Crystal & Space group & System & Theory & Mean density of states in a window of roughly ±0.2 eV centred on E_F [states/eV per atom] \\
\hline
Co1 Ni1 Si4 & #166 & (0001) biaxial strain, ε_∥ = +2%, ε_⊥ = 0 & LDA (VWN) & 0.204 \\